[r2SCAN ΔSCF on r2SCAN+rVV10 geometries] OH-terminated bixbyite In2O3(111) with a bridging OH density of 3.4 nm⁻², surface O atom (bonded to 2 In, and to Hf of the adsorbate; 0.3 Å below the adsorbate-free surface's top heavy atom) beside the adsorbed product of the step O-H* + HfCl4 → O-HfCl3* + HCl, adsorbed at an areal density of 0.56/nm² (remark: its lab check passed, but had no case like this; the product may have lower forms): E_B(O 1s) (adsorbate-free surface E_vac = 0, calibrated to one experimental line) = 534.74 eV, O 1s CLS relative to the substrate component = 0.87 eV, initial-state part of BE(O 1s) − BE(substrate O 1s) = 0.61 eV, O 1s core-level shift from the substrate line (final-state part only) = 0.26 eV
[PBEsol ΔSCF on r2SCAN+rVV10 geometries] amorphous SiO2 with 4.1 Si-CH3 per nm², O atom (in C3H6O; bonded to C, and to Si of the surface) of reacted acetone (turned into C4H9O (with CH3 from the slab, on Si)), coverage 0.69 per nm² (remark: its lab check passed, but had no case like this; one small patch, and a learned potential made the glass; other products may be lower): E_B(O 1s) (adsorbate-free surface E_vac = 0, calibrated to one experimental line) = 537.05 eV, O 1s CLS relative to the substrate component = -0.26 eV